Within PBEsol, CdGa6N2P5 (C2) (middle pair) is found to have a calculated E_LUMO − E_HOMO of 0.000 eV.

Within HSE06, a (100) film of NbPd (about 9 Å thick (on the ordered crystal's own axes), with V for the outermost Nb) is found to have an average DOS within approximately ±0.2 eV of the Fermi level of 0.440 states/eV per atom, a near-E_F spin polarization of 24.85 % and a highest spin moment of any atom of 2.119 μB.

Within BEEF-vdW, Ag substituting for Sn in ilmenite-type ZnSnO3 (R-3) (1 in 8) is found to have a total spin moment per cell of 0.999 μB and a highest spin moment of any atom of 0.309 μB.

monoclinic InGaAl₂B₂As₆ (Pm, No. 6) was studied in r2SCAN, where its heat of formation equals -0.19 eV atom⁻¹.

Within HSE06, orthorhombic Co₂IrCu₃Al₃ (Fmm2, No. 42) is found to have a calculated VBM–CBM gap of 0.00 eV.

a tetragonal Mg₄SnSb(101) slab (P4/mmm, No. 123) (7.8 Å film) was studied in r2SCAN, where its calculated VBM–CBM gap equals 0.00 eV.

Within r2SCAN, a tetragonal Zr₄NS(110) slab (I4₁md, No. 109) (8.4 Å film) is found to have a surface energy γ of 1.88 J/m2.

Within optB86b-vdW, a copper substitutional on cobalt (CuCo) in tetragonal W₂IrCo (P4/mmm, No. 123) (1 in 8) is found to have an average DOS within approximately ±0.4 eV of the Fermi level of 0.594 states/eV per atom.

a monoclinic AuNi₃Sn₃(010) slab (Cm, No. 8) (10.0 Å film) was studied in r²SCAN+rVV10, where its WF equals 4.65 eV.

Within PBEsol, a tetragonal Y₃ScAg₂(101) slab (P4/mmm, No. 123) (17.0 Å film) is found to have an average DOS within approximately ±0.2 eV of the Fermi level of 1.174 states/eV per atom.

Within r2SCAN, a nitrogen substitutional on sulfur (NS) (8-fold site) in hexagonal Rb₆HgS₄ (P6₃mc, No. 186) (1 in 16) is found to have an a-axis length of 10.31 Å, a lattice parameter c of 8.031 Å, an average distance from the dopant site to its nearest neighbor of 2.208 Å and an atomic volume change ΔΩ/Ω_0 of -1.459 %.

Within PET-OMAD-S (machine-learned potential), rhombohedral Y₃C (R3̄m, No. 166) is found to have a cell volume per atom of 24.6 A^3/atom.